Computed values

PET-OMat-S (machine-learned potential) predicts that SrMgAu (Pnma) (remark: without LO-TO splitting) has a highest Γ-point phonon frequency of 202 1/cm.
PET-OMat-S (machine-learned potential) gives CaYPt2 (P4/mmm) (remark: without LO-TO splitting) a highest Γ-point phonon frequency of 222 1/cm.
r²SCAN predicts that VSnS4 (P21/c) (remark: doubtful; without LO-TO splitting) has a highest Γ-point phonon frequency of 413 1/cm.
MACE-MPA-0+D3(BJ) (machine-learned potential) gives Hf3Zr2S2Se8 (Cm) (remark: without LO-TO splitting) a highest Γ-point phonon frequency of 292 1/cm.